Calculations on Be3Te8SeO16F12 (Pm) with HSE06+D3 yield a formation energy of -1.7 eV/atom.

Calculations on Cu4BaN2 (P-1) with r²SCAN yield a formation energy of -0.2 eV/atom.

With r2SCAN+rVV10, we obtain for MoYSbO7 (P-3) a formation energy of -2.4 eV/atom.

With r²SCAN, we obtain for Ga2MgC2 (P3) a formation energy of -0.1 eV/atom.

With r2SCAN+U, we obtain for Fe3Ni2Cs5O10 (I-42d) a formation energy of -1.5 eV/atom.

Calculations on L12 Co3Ta with r²SCAN yield a formation energy of -0.1 eV/atom.

Calculations on Ca2GaC2N5 (P2_1/m) with r²SCAN yield a formation energy of -0.9 eV/atom.

Calculations on Rh3B7O13Br (F-43c) with r²SCAN yield a formation energy of -2.0 eV/atom.